DFT results

crystal & space group & case & method & Bader charge of Al (one atom 3.8 Å from the defect's centre) [e] & Bader charge of O (one atom 3.9 Å from the defect's centre) [e] & Bader charge of Al (one atom 3.9 Å from the defect's centre) [e] \\
\hline
alpha-Al2O3 & R-3c & Si on Al's site next to interstitial O, charge -3 & DFT-r2SCAN & 2.51 & -1.64 & 2.51 \\